Sc$_5$HfN$_6$ (scandium hafnium nitride) (C2/m, no. 12), molybdenum substituting for scandium (site 1 of 3), on 1 of 15 sublattice sites
functional: r2SCAN+SOC
remark: doubtful: it includes the strain energy of another functional's geometry
substitutional energy: 3.67 eV

Hf4Zr3C3N4 (Cm), B substituting for C (site 2 of 3), 1 in 9
functional: r2SCAN+SOC
remark: doubtful: it includes the strain energy of another functional's geometry
substitutional energy: 1.06 eV